crystal; symmetry; system; functional; remark; result
C; Fd-3m; Ir on C's site, in its lowest form at each charge; HSE; -; "(+1/0) thermodynamic transition level above the valence band edge 3.14 eV; pressure coefficient of the (+1/0) transition level relative to the valence band maximum 3 meV/GPa; pressure coefficient of the depth of the (+1/0) charge transition level below the conduction band edge 2 meV/GPa"
substitutional Sb on the In site in freestanding InSe monolayer; -; -; r²SCAN+rVV10; such values missed their lab check; "(+2/+1) thermodynamic transition level above the valence band edge 0.07 eV; (+2/+1) thermodynamic transition level below the conduction band edge 2.01 eV; absolute (+2/+1) transition level (vacuum level = 0) -6.20 eV; (+1/0) thermodynamic transition level above the valence band edge 0.67 eV; (+1/0) thermodynamic transition level below the conduction band edge 1.40 eV; absolute (+1/0) transition level (vacuum level = 0) -5.60 eV"
Si on S's site in free-standing monolayer 2H-WS2; -; -; dielectric-dependent range-separated hybrid r²SCAN; such values missed their lab check; "(+1/0) thermodynamic transition level above the valence band edge 0.20 eV; (+1/0) thermodynamic transition level below the conduction band edge 2.73 eV; absolute (+1/0) transition level (vacuum level = 0) -6.24 eV; (0/−1) thermodynamic transition level above the valence band edge 1.16 eV; (0/−1) thermodynamic transition level below the conduction band edge 1.77 eV; absolute (0/-1) transition level (vacuum level = 0) -5.27 eV"
3R-molybdenum disulfide; R3m; Cl-on-S substitution, Wyckoff 3a site, 3-fold coordinated by Mo, mean neighbour distance 2.40 Å; r²SCAN+rVV10 with HSE06 band edges; "a charge may not be stable; this method missed its lab check"; "(0/−1) thermodynamic transition level above the valence band edge 1.40 eV; (0/−1) thermodynamic transition level below the conduction band edge 0.03 eV"
monoclinic hafnium oxide; -; Cr-on-Hf substitution, spin magnetic moments of 2 and 1 μB in charge states +2 and +1, respectively; DD-r²SCAN; "the same atoms are lower as another defect; the host itself traps this carrier about as well"; "(+2/+1) thermodynamic transition level above the valence band edge 0.82 eV; (+2/+1) thermodynamic transition level below the conduction band edge 5.76 eV"
beta-silicon nitride; P63/m; B-on-Si substitution, spin magnetic moments of 1 and 0 μB in charge states 0 and -1, respectively; HSE; -; "(0/−1) thermodynamic transition level above the valence band edge 0.80 eV; (0/−1) thermodynamic transition level below the conduction band edge 4.96 eV"
magnesium oxide (MgO); -; P-on-Mg substitution; HSE; the host's gap may be too narrow; "(+3/+1) thermodynamic transition level above the valence band edge 3.39 eV; (+3/+1) thermodynamic transition level below the conduction band edge 3.15 eV"
beta-Ga2O3; C2/m; Li on Ga's site next to N on O's site, in its lowest form at each charge; r²SCAN; not checked against measurements; "(+3/+2) thermodynamic transition level above the valence band edge 0.92 eV; pressure coefficient of the (+3/+2) transition level relative to the valence band maximum -25 meV/GPa; pressure coefficient of the depth of the (+3/+2) charge transition level below the conduction band edge 70 meV/GPa"
single Mo vacancy in a freestanding 2H-MoSe2 monolayer; -; -; rev-vdW-DF2; such values missed their lab check; "(+1/0) thermodynamic transition level above the valence band edge 0.05 eV; (+1/0) thermodynamic transition level below the conduction band edge 1.44 eV; absolute (+1/0) transition level (vacuum level = 0) -5.48 eV; (0/−1) thermodynamic transition level above the valence band edge 0.85 eV; (0/−1) thermodynamic transition level below the conduction band edge 0.65 eV; absolute (0/-1) transition level (vacuum level = 0) -4.69 eV"
4H-SiC; P63mc; interstitial Ag; HSE06 + a hydrogenic model with r²SCAN's band mass; "a lower state may be missing; less sure for a partly filled d or f shell; the host's gap may be too narrow; this method missed its lab check"; "(+1/0) thermodynamic transition level above the valence band edge 3.09 eV; (+1/0) thermodynamic transition level below the conduction band edge 0.05 eV"
wurtzite beryllium oxide; P63mc; Ti-on-Be substitution; r²SCAN with HSE06 band edges; "less sure for a partly filled d or f shell; the host's gap may be too narrow; this method missed its lab check"; "(+2/+1) thermodynamic transition level above the valence band edge 3.70 eV; (+2/+1) thermodynamic transition level below the conduction band edge 5.87 eV; (+1/0) thermodynamic transition level above the valence band edge 5.57 eV; (+1/0) thermodynamic transition level below the conduction band edge 4.00 eV; (0/−1) thermodynamic transition level above the valence band edge 8.23 eV; (0/−1) thermodynamic transition level below the conduction band edge 1.34 eV"
Al7BN8; Cm; Ru on B's site, an ordered alloy; DD-RSH-CAM; less sure for a partly filled d or f shell; "(+2/+1) thermodynamic transition level above the valence band edge 1.00 eV; (+2/+1) thermodynamic transition level below the conduction band edge 4.92 eV; (+1/0) thermodynamic transition level above the valence band edge 2.63 eV; (+1/0) thermodynamic transition level below the conduction band edge 3.29 eV; (0/−1) thermodynamic transition level above the valence band edge 3.23 eV; (0/−1) thermodynamic transition level below the conduction band edge 2.68 eV"
aluminum nitride (AlN); -; Mg-on-Al substitution neighboring a B-on-Al substitution, lowest-energy structure taken separately for each charge; r²SCAN; "one charge would lose its carrier to a band; not checked against measurements"; "(+1/0) thermodynamic transition level above the valence band edge -0.06 eV; pressure coefficient of the (+1/0) transition level relative to the valence band maximum -1 meV/GPa; pressure coefficient of the depth of the (+1/0) charge transition level below the conduction band edge 43 meV/GPa"
S_Sn substitutional impurity in free-standing monolayer SnS with a puckered honeycomb lattice; -; -; dielectric-dependent range-separated hybrid r²SCAN; "the same atoms are lower as another defect; one charge is never the lowest in HSE06 (negative U); such values missed their lab check"; "(+1/0) thermodynamic transition level above the valence band edge 0.61 eV; (+1/0) thermodynamic transition level below the conduction band edge 2.47 eV; absolute (+1/0) transition level (vacuum level = 0) -5.06 eV; (0/−1) thermodynamic transition level above the valence band edge 1.46 eV; (0/−1) thermodynamic transition level below the conduction band edge 1.62 eV; absolute (0/-1) transition level (vacuum level = 0) -4.21 eV"
O-adatom defect on free-standing monolayer GeS in the puckered phase; -; -; HSE; "the same atoms are lower as another defect; an unsure charge correction; such values missed their lab check"; "(0/−2) thermodynamic transition level above the valence band edge 2.15 eV; (0/−2) thermodynamic transition level below the conduction band edge 0.31 eV; absolute (0/-2) transition level (vacuum level = 0) -3.44 eV"
borosilicate glass with 4 B per 15 Si and one extra Cu atom; -; ensemble mean over amorphous models, lowest-energy site in each; PBEsol on r²SCAN geometries; "not checked against measurements; the glass is a bond-switching model; inside a band"; (+2/+1) thermodynamic transition level above the valence band edge -0.36 eV
Re substituting for W adjacent to V_Se in free-standing monolayer 2H-WSe2; -; -; dielectric-dependent range-separated hybrid r²SCAN; such values missed their lab check; "(+1/0) thermodynamic transition level above the valence band edge 0.70 eV; (+1/0) thermodynamic transition level below the conduction band edge 1.88 eV; absolute (+1/0) transition level (vacuum level = 0) -5.07 eV; (0/−1) thermodynamic transition level above the valence band edge 1.84 eV; (0/−1) thermodynamic transition level below the conduction band edge 0.73 eV; absolute (0/-1) transition level (vacuum level = 0) -3.92 eV"
interstitial Ni inside the layer in free-standing monolayer 2H-MoTe2; -; -; rev-vdW-DF2; such values missed their lab check; "(+1/0) thermodynamic transition level above the valence band edge -0.17 eV; (+1/0) thermodynamic transition level below the conduction band edge 1.27 eV; absolute (+1/0) transition level (vacuum level = 0) -5.25 eV; (0/−1) thermodynamic transition level above the valence band edge 1.22 eV; (0/−1) thermodynamic transition level below the conduction band edge -0.11 eV; absolute (0/-1) transition level (vacuum level = 0) -3.86 eV"
ZrSiO4; I41/amd; As on O's site; G0W0 from r²SCAN + r²SCAN relaxation energies; "an unsure finite-size correction; the host's gap may be too narrow; not converged with the cell's size; not checked against measurements"; "(+5/+3) thermodynamic transition level above the valence band edge 2.63 eV; (+3/+1) thermodynamic transition level above the valence band edge 3.04 eV"
Cl adatom on a freestanding GaS monolayer; -; -; HSE; such values missed their lab check; "(+1/0) thermodynamic transition level above the valence band edge 1.44 eV; (+1/0) thermodynamic transition level below the conduction band edge 1.80 eV; absolute (+1/0) transition level (vacuum level = 0) -5.34 eV; (0/−1) thermodynamic transition level above the valence band edge 1.96 eV; (0/−1) thermodynamic transition level below the conduction band edge 1.27 eV; absolute (0/-1) transition level (vacuum level = 0) -4.81 eV"
α-quartz silica; -; Be-on-Si substitution, spin magnetic moments of 1 and 0 μB in charge states +1 and 0, respectively; HISS; "the same atoms are lower as another defect; the spin is unsure; this method missed its lab check"; "(+1/0) thermodynamic transition level above the valence band edge 1.18 eV; (+1/0) thermodynamic transition level below the conduction band edge 7.79 eV"
alpha-alumina; -; interstitial H atom; r²SCAN with HSE06 band edges; the host's gap may be too narrow; "(+1/−1) thermodynamic transition level above the valence band edge 5.50 eV; (+1/−1) thermodynamic transition level below the conduction band edge 2.61 eV"
CuAu-ordered GaAlAs2; -; interstitial Cr atom, alloy with an ordered atomic arrangement; r²SCAN with HSE06 band edges; "a lower state may be missing; less sure for a partly filled d or f shell"; "(+1/0) thermodynamic transition level above the valence band edge 1.81 eV; (+1/0) thermodynamic transition level below the conduction band edge 0.03 eV"
h-boron nitride; P63/mmc; Fe-on-B substitution; r²SCAN+rVV10 with HSE06 band edges; "less sure for a partly filled d or f shell; the host's gap may be too narrow; this method missed its lab check"; "(+1/0) thermodynamic transition level above the valence band edge 1.27 eV; (+1/0) thermodynamic transition level below the conduction band edge 4.24 eV; (0/−1) thermodynamic transition level above the valence band edge 3.80 eV; (0/−1) thermodynamic transition level below the conduction band edge 1.72 eV; (−1/−2) thermodynamic transition level above the valence band edge 4.87 eV; (−1/−2) thermodynamic transition level below the conduction band edge 0.64 eV"
HZO (HfZrO4); P-1; interstitial Na atom, alloy with an ordered atomic arrangement; r²SCAN with HSE06 band edges + a polaron self-interaction correction; "a lower state may be missing; the host's gap may be too narrow"; "(+1/0) thermodynamic transition level above the valence band edge 4.90 eV; (+1/0) thermodynamic transition level below the conduction band edge 0.48 eV"
fluorite calcium fluoride; -; Zn-on-Ca substitution; HSE; the host's gap may be too narrow; "(0/−2) thermodynamic transition level above the valence band edge 7.64 eV; (0/−2) thermodynamic transition level below the conduction band edge 1.81 eV"
GeSi3; P-4m2; Nb on Si's site, an ordered alloy, on the 2g site with 2 Si + 2 Ge neighbours at a mean 2.38 Å; r²SCAN with HSE06 band edges; "less sure for a partly filled d or f shell; a charge may not be stable; this method missed its lab check"; "(+1/0) thermodynamic transition level above the valence band edge 0.41 eV; (+1/0) thermodynamic transition level below the conduction band edge 0.52 eV; (0/−1) thermodynamic transition level above the valence band edge 0.56 eV; (0/−1) thermodynamic transition level below the conduction band edge 0.36 eV"
indium gallium zinc oxide (ZnInGaO4); R3m; Cr-on-Ga substitution; r²SCAN with HSE06 band edges; "less sure for a partly filled d or f shell; the host's gap may be too narrow; this method missed its lab check"; "(+2/+1) thermodynamic transition level above the valence band edge 0.76 eV; (+2/+1) thermodynamic transition level below the conduction band edge 2.27 eV; (+1/0) thermodynamic transition level above the valence band edge 1.96 eV; (+1/0) thermodynamic transition level below the conduction band edge 1.06 eV"
polar orthorhombic zirconia; -; Cd-on-Zr substitution; G0W0 from r²SCAN + r²SCAN relaxation energies; "a charge may not be stable; the host's gap may be too narrow; the carriers probably lie mostly on the host's atoms; not converged with the cell's size; not checked against measurements"; "(0/−1) thermodynamic transition level above the valence band edge 1.33 eV; (−1/−2) thermodynamic transition level above the valence band edge 0.72 eV"
ScAl7N8; Cm; interstitial W atom, alloy with an ordered atomic arrangement; G0W0 from r²SCAN + r²SCAN relaxation energies; "a lower state may be missing; spin-orbit coupling matters here, and is left out; less sure for a partly filled d or f shell; an unsure finite-size correction; the host's gap may be too narrow; not converged with the cell's size; not checked against measurements"; (+6/+5) thermodynamic transition level above the valence band edge 0.74 eV
zinc selenide (ZnSe); -; interstitial H atom neighboring an interstitial H atom, lowest-energy structure taken separately for each charge; DD-r²SCAN; "the pair may not be bound; not checked against measurements"; "(+2/0) thermodynamic transition level above the valence band edge 0.29 eV; pressure coefficient of the (+2/0) transition level relative to the valence band maximum -80 meV/GPa; pressure coefficient of the depth of the (+2/0) charge transition level below the conduction band edge 150 meV/GPa"
tetragonal lead titanate; -; interstitial N atom; HSE; "a lower state may be missing; the host's gap is unsure; this method missed its lab check"; "(0/−1) thermodynamic transition level above the valence band edge 1.62 eV; (0/−1) thermodynamic transition level below the conduction band edge 1.53 eV; (−1/−3) thermodynamic transition level above the valence band edge 2.47 eV; (−1/−3) thermodynamic transition level below the conduction band edge 0.67 eV"